Simulation summary

crystal, space group, system, method, remark, "mean in-plane stress, positive in tension [GPa]"
2H-Ge, -, "biaxially strained by +2.4% in the (0001) plane, cell otherwise fixed", r²SCAN, -, 3.932
BiK3O9Ta2, #164, "biaxially strained by +2.25% in the (0001) plane, cell otherwise fixed", GGA-PBEsol, -, 7.925
BeHg3S4, #121, "biaxially strained by +1% in the (001) plane, cell otherwise fixed", r²SCAN, -, 1.381
As6Hf4PbSn, #121, under biaxial strain of +1.6% in the (100) plane, GGA-PBEsol, -, 3.957
As3B7P2Sb2, #160, "biaxially strained by +3.6% in the (11-20) plane, cell otherwise fixed", GGA-PBEsol, -, 10.87
Ba2H7Re, #8, under biaxial strain of -1.6% in the (001) plane, PET-OMat-S (machine-learned potential), -, -1.223
Mo3SSe4Te, #8, under biaxial strain of -3.6% in the (100) plane, rVV10, -, -4.598
Ag10InSn, C2/m, -3% biaxial strain in the (001) plane, HSE, -, -1.324
F6FeV, #148, under biaxial strain of +1% in the (0001) plane, r²SCAN, doubtful, 0.299
rhombohedral BaBiO3, -, under biaxial strain of +2.25% in the (11-20) plane, PET-MAD-S 1.6 (machine-learned potential), -, 3.178
CsH2N, #8, under biaxial strain of +1% in the (100) plane, PET-MAD-S 1.6 (machine-learned potential), doubtful: it relaxed to a cell whose proportions differ from the given one's by over 8%, 0.202
Ag3As11, #8, under biaxial strain of -1% in the (001) plane, HSE, doubtful: a label or description may not fit the structure that was computed, -0.692